Calculated properties

compound	symmetry	case	theory	remark	result	expt.
In4 S2 Se3 Te1	-	Te_S (q = 0) center (site 1 of 2) in a sheet, 20-atom cell	DFT-r2SCAN	doubtful	electron affinity 5.39 eV	-
RbCrI3	C2/m	(100) surface, 6.8 Å film	HSE12	doubtful: it includes the strain energy of another functional's geometry	E_surf 0.08 J m-2	-
In5 Ni1 Rh4	P4/mmm	(110) surface plane, 8.8 Å film	SevenNet-l3i5 (machine-learned potential)	-	E_surf 0.87 J m-2	-
Br2 Cd1	C2/m	-	HSE06+D3	-	lattice constant a 4.021 Å; unit-cell edge length c 38.56 Å; density ρ 5.024 g/cm³; average nearest-neighbor distance 2.792 Å; average nearest-neighbor distance around Br (CN = 3) 2.792 Å	Br2 Cd1 (hexagonal): density 5.19 g/cm³ (298 K)
Mo3 Se8 Ta1	Imm2	Bi_Mo center (site 2 of 2), 1 in 6	MACE-MPA-0 (machine-learned potential)	doubtful: it includes the strain energy of another functional's geometry	substitution energy 4.27 eV	-
Cu1 Rh2 W1	I4/mmm	-	DFT-PBEsol	-	near-Fermi-level density of states (DOS, window half-width ≈ 0.2 eV) 0.446 states/eV per atom; average Fermi velocity 5.582 10⁵ m/s; VRH shear modulus G 117.7 GPa; Young's modulus (Voigt–Reuss–Hill average) 310.6 GPa; C11 370.2 GPa; C12 230.8 GPa	-
In3Al2PSb4	R3m	-	DFT-PBEsol	-	formation enthalpy -0.10 eV/atom	-
ordered Rb0.8K0.2F	I4/m	-	HISS	-	theoretical lowest direct bandgap 8.682 eV	-
Ba2 Ge2 O1 Y2	I4/mmm	(100) surface plane, 7.0 Å film	DFT-HSE06	-	theoretical E_g 0.00 eV	-
Al5 Ga1 In2 N8	Cm	V_N (q = 0) center (site 3 of 8), 32-atom cell	DFT-HSE06	doubtful	theoretical largest eigenvalue gap in the neighborhood of the Fermi level 2.823 eV; net spin magnetic moment per cell 0.500 Bohr magnetons; maximum spin magnetic moment on a single atom 0.052 Bohr magnetons	-
Co1 Si1 Ta1	Pnma	Nb_Ta center, 1 in 8	DFT-HSE06	-	substitution energy -0.06 eV	-
B2 Fe1 Rh5 Ti2	P4/mbm	-	mBEEF	-	near-Fermi-level density of states (DOS, window half-width ≈ 0.4 eV) 0.637 states/eV per atom; electron spin polarization in an energy window around E_F -6.89 %; maximum spin magnetic moment on a single atom 3.305 Bohr magnetons	-